{"formula": "HfSiC2", "sg": "R3m", "xc": "PET-MAD-S 1.6 (machine-learned potential)", "minimum optical phonon frequency ω_min at the Γ point (imaginary modes negative) [cm^-1]": 145.0}
{"formula": "ordered Hf₀.₅Ti₀.₅B", "sg": "Pmc2₁", "xc": "PET-OMat-S (machine-learned potential)", "minimum optical phonon frequency ω_min at the Γ point (imaginary modes negative) [cm^-1]": 136.6}